DFT results

RPBE//r2SCAN+rVV10 run on initially bare rutile TiO2(110), after adsorbing 3.5 HBr per nm², removal of one surface atom as H2O(g), 1.15 nm² cell (remark: not checked against measurements; an upper bound; sensitive to the slab's thickness) finished: removal energy at the easiest site found, with any ligands taken from the surface = 1.13 eV
HSE06//r2SCAN+rVV10 run on HBr/β-Ga₂O₃(010) (reconstructed, initially bare, HBr coverage 5.1 nm⁻²), removal of one surface atom as H2O(g), 1.37 nm² cell (remark: not checked against measurements; a rebuilt layer, which a real surface needn't reach; an upper bound) finished: removal energy at the easiest site found, with any ligands taken from the surface = 1.99 eV
HSE06//r2SCAN+rVV10 run on rearranged form of amorphous SiO2 with OH, after adsorbing 0.7 HCl per nm², removal of one surface atom as H2O(g), 1.45 nm² cell (remark: not checked against measurements; an upper bound; one patch of a glass that a learned potential made) finished: removal energy at the easiest site found, with any ligands taken from the surface = 0.51 eV
HSE06//r2SCAN+rVV10 run on MgO(100) (initially clean) + 8.5 HF(ads) per nm², removal of one surface atom as H2O(g), 1.41 nm² cell (remark: not checked against measurements; a rebuilt layer, which a real surface needn't reach; an upper bound) finished: removal energy at the easiest site found, with any ligands taken from the surface = 0.78 eV
r2SCAN+rVV10 run on Cu(100) + 11.8 O/nm² (adsorbed on the bare surface), removal of one surface atom as CuO(g), 1.01 nm² cell (remark: not checked against measurements; a rebuilt layer, which a real surface needn't reach; an upper bound) finished: removal energy at the easiest site found, with any ligands taken from the surface = 5.88 eV
RPBE//r2SCAN+rVV10 run on structurally rearranged fluorine-bearing amorphous HfO₂ with 0.8 oxygen atoms per square nanometer each replaced by 2 F, removal of one surface atom as HfF4(g), 1.20 nm² cell (remark: not checked against measurements; an upper bound; one patch of a glass that a learned potential made) finished: removal energy at the easiest site found, with any ligands taken from the surface = 1.86 eV
r2SCAN+rVV10 run on Mo(100) + 7.6 S/nm² (adsorbed on the bare surface), removal of one surface atom as Mo(g), 0.79 nm² cell (remark: not checked against measurements; an upper bound; r2SCAN+rVV10's magnetism here may be an artefact) finished: removal energy at the easiest site found, with any ligands taken from the surface = 5.96 eV
RPBE//r2SCAN+rVV10 run on initially bare Ni(100), after adsorbing 1.0 S per nm², removal of one surface atom as Ni(g), 0.96 nm² cell (remark: not checked against measurements; an upper bound; its electronic state is in doubt) finished: removal energy at the easiest site found, with any ligands taken from the surface = 4.98 eV